We ran DFT (r2SCAN) on ErZn₁₂/Si(110) and found that its areal energy density of the interface is 0.85 J m⁻².
When Ti₂N/6H-SiC(0001) is calculated with DFT (r2SCAN), the areal energy density of the interface is 1.61 J m⁻².
When Nb₄N₅/3C-SiC(110) is calculated with DFT (r2SCAN), the areal energy density of the interface is 2.40 J m⁻².
We ran DFT (r2SCAN) on CaSi/Si(110), with Zr segregation and found that its areal energy density of the interface is 0.33 J m⁻².
We ran DFT (r2SCAN) on Ni₅Ga₃/SiGe(110) and found that its areal energy density of the interface is 0.53 J m⁻².
We ran DFT (r2SCAN) on VSi₂/O-terminated diamond(001) and found that its areal energy density of the interface is -1.64 J m⁻².
When WN/ZnS(001) is calculated with DFT (r2SCAN), the areal energy density of the interface is -0.60 J m⁻².
When Li/GaAs(110) is calculated with DFT (r2SCAN), the areal energy density of the interface is -3.42 J m⁻².
When Ni₂In/diamond(110) is calculated with DFT (r2SCAN), the areal energy density of the interface is 3.94 J m⁻².
When Hf2Au on InAlAs2(001) is calculated with DFT (r2SCAN), the areal energy density of the interface is 0.29 J m⁻².
When TaPt₃/AlGaN₂(0001) is calculated with DFT (r2SCAN), the areal energy density of the interface is 1.88 J m⁻².
We ran DFT (r2SCAN) on TaC on SiGe(110) and found that its areal energy density of the interface is 1.09 J m⁻².